DFT results

1. MoZnO2 (space group R-3m): PBEsol cell volume per atom 11.5 Å^3/atom
2. Ag1 Cu1 Hf2 K2 S6 (space group Amm2): r2SCAN formation enthalpy -1.41 eV atom⁻¹
3. CrMnPt4Al2 (space group P4mm): MS0 near-Fermi-level density of states (DOS, window half-width ≈ 0.4 eV) 0.438 states/eV per atom, largest local magnetic moment (spin contribution) 3.907 μB
4. C16H6F4N2O2 (space group P21/c): HSE06+D3(BJ) effective mass of electrons 4.67 m_0
5. Mo1 Nb1 Se4 (space group P-3m1), uniaxial strain ∥ [11-20]: -3%, transverse dimensions constant: rev-vdW-DF2 near-Fermi-level density of states (DOS, window half-width ≈ 0.4 eV) 0.428 states/eV per atom, E_strained − E_unstrained 10.32 meV atom⁻¹, stress along the uniaxial loading direction (positive for tension) -5.135 GPa
6. Au1 K3 O2 Te1 Tl2 (space group P-4m2): PBEsol cell volume per atom 28.4 Å^3/atom
7. Cl2 Cr1 O2 Tl1 (space group Pmm2), alternating spin-up and spin-down (010) planes: PBE0 calculated bandgap energy 3.62 eV
8. Cl6 Rb2 Sc1 Tl1 (space group P4/mmm): PET-OMat-S (machine-learned potential) cell volume per atom 34.6 Å^3/atom